First-principles data

gas-phase reaction tmeda → CH3N(CH3)CHCH2 + HN(CH3)2, tmeda: tetramethylethylenediamine by RPBE//PBE0-D3(BJ) (remark: the same calculation in ωB97M-V missed its lab check on main-group barriers) -> activation enthalpy of an individual reaction step at 298 K 235.8 kJ/mol
amorphous phase of In-Ga-Zn-O with 2:2:1 cation stoichiometry, O atom (bonded to 1 In and 2 Ga; 1.72 Å from the defect) at interstitial H (charge +1; as a hydroxyl; nearest metals Ga at 2.4 Å, In at 2.5 Å, Ga at 2.7 Å, Ga at 2.8 Å and In at 3.2 Å) by LAK on r2SCAN geometries (remark: such values missed their lab check; a learned potential made the glass) -> NQCC C_Q for ¹⁷O 3.46 MHz